{"formula": "amorphous GeSe", "case": "reaction Ge-Se + HF → Ge-F + H-Se of one molecule with one Ge-Se bond, at one 2.4 Å bond picked for a low product, with the attacked Ge bonded to 4 Se, and the leaving Se to 2 Ge at an angle of 94° to the bond, before the molecule comes", "xc": "r²SCAN+rVV10", "remark": "a learned potential made the glass", "atoms-in-molecules (AIM) charge on the Ge undergoing attack [e]": 0.96, "leaving Se Bader charge [e]": -0.45}